DFT results

rhombohedral Sc₄AgZn₂Al (R3̄m) by DFT-HSE06 -> density of states within about 0.4 eV of the Fermi level 0.507 states/eV per atom
WAs2 (C2/m), (010) surface, 6.6 Å film by DFT-r2SCAN -> density of states within about 0.2 eV of the Fermi level 0.498 states/eV per atom
rhombohedral In₅N₂As₂Sb (R3m), (112̄0) slab, 8.0 Å thick film by DFT-HSE06 -> electron affinity 4.41 eV
Cu2HgSiS4 (Pmn21), Te substituting for Hg, 1 in 4 by DFT-HSE06 -> lattice constant a 7.694 Å, lattice constant b 6.477 Å, lattice constant c 6.388 Å, mean distance from the doped site to its 4 nearest neighbours 2.707 Å, change in volume per atom 1.800 %
orthorhombic WPd₂ (Immm), neutral antisite Pd on the W sublattice (Pd_{W}), simulation box of 27 atoms by DFT-r2SCAN -> density of states within about 0.4 eV of the Fermi level 0.623 states/eV per atom
β-uranium disilicide by mTASK -> density of states within about 0.2 eV of the Fermi level 1.181 states/eV per atom, mean Fermi velocity 2.730 10⁵ m/s, spin polarisation near the Fermi level 49.08 %, largest spin moment on one atom 2.220 μB
ScInZnSe3 (Cmcm) by DFT-HSE06 -> formation energy -1.15 eV/atom
tetragonal InAl₈ (I4/mmm), (1 0 0) slab, 4.4 Å thick film by DFT-PBEsol -> density of states within about 0.2 eV of the Fermi level 0.564 states/eV per atom